Calculations on Cs2PbZnO4 [I-4] with r2SCAN meta-GGA yield an average QTAIM atomic volume of Cs of 32.1 Å³, an average QTAIM atomic volume of Pb of 18.6 Å³, an average QTAIM atomic volume of Zn of 11.4 Å³ and an average QTAIM atomic volume of O of 16.9 Å³.
Calculations on KThSb2Se6 [P2_1/c] with r2SCAN+rVV10 yield an average QTAIM atomic volume of K of 20.8 Å³, an average QTAIM atomic volume of Th of 21.1 Å³, an average QTAIM atomic volume of Sb of 23.8 Å³ and an average QTAIM atomic volume of Se of 30.9 Å³.
Calculations on CuC4NH3I [P-1] with r2SCAN+rVV10 yield a principal EFG component V_zz at the Cu site of -5.54 ×10²¹ V/m², a quadrupole asymmetry parameter for copper of 0.12, an unsigned quadrupole coupling constant (QCC) of Cu of 29.5 MHz, a Cu NQR frequency ν_NQR (highest line) of 14.8 MHz, a principal EFG component V_zz at the N site of -6.26 ×10²¹ V/m² and a quadrupole asymmetry parameter for nitrogen of 0.04.
With r2SCAN meta-GGA, we obtain for Ca3ScSn12 [P4/mmm] a reflectivity at 450 nm of 75 %, a reflectivity at 550 nm of 80 %, a reflectivity at 633 nm of 80 % and a reflectivity at 650 nm of 81 %.
With r2SCAN meta-GGA, we obtain for SrMgZrPt2 [I-4m2] a ρ × λ (worst axis) of 20.5 ×10⁻¹⁶ Ω m².
Calculations on Fe14GaAl [Cmmm] with r2SCAN meta-GGA yield a net spin moment of 2.25 μ_B/atom.
Calculations on PdAu3In [Cmcm] with r2SCAN meta-GGA yield a reflectivity at 450 nm of 51 %, a reflectivity at 550 nm of 54 %, a reflectivity at 633 nm of 69 % and a reflectivity at 650 nm of 72 %.
With r2SCAN+rVV10, we obtain for RbSnSeS2 [P-1] an energy above the convex hull of 5 meV atom⁻¹, a cohesive energy per atom of 3.46 eV atom⁻¹, a density of 3.99 g/cc and a SOC-corrected formation energy of -0.825 eV atom⁻¹.
Calculations on K3Ta2MoO9 [C2/m] with r2SCAN+U yield a Bader partial charge averaged over K sites of 0.84 e, a Bader partial charge averaged over Ta sites of 3.01 e, a Bader partial charge averaged over Mo sites of 2.70 e and a Bader partial charge averaged over O sites of -1.25 e.
With r2SCAN meta-GGA, we obtain for Ti3Ta2Ge3 [P63/mcm] (remark: metallic, and in good metals electrons carry most of the heat) a bulk/shear modulus ratio of 2.32, a v_l of 5.21 km/s, a shear wave velocity of 2.72 km/s, a mean sound speed of 3.05 km/s, a Debye temperature (Θ_D) of 355 K and a minimum lattice contribution to the thermal conductivity of 0.91 W/(m K).
Calculations on Mg8ZnAl2 [Immm] with r2SCAN meta-GGA yield a L* (CIELAB colour) of 93, a redness (a*) of -1, a CIE b* of -1 and a colour coordinate C* (CIELAB) of 1.
With r2SCAN+U, we obtain for Rb4TlNi3F12 [Im-3m] a quadrupole asymmetry parameter for nickel of 0.00, an unsigned quadrupole coupling constant (QCC) of Ni of 24.1 MHz and a Ni NQR frequency ν_NQR (highest line) of 12.1 MHz.